Computed values

Calculations on trigonal GeSi3C3Sn (P3m1, trigonal) (12 GPa) with PBEsol yield a volume of 13 A^3/atom.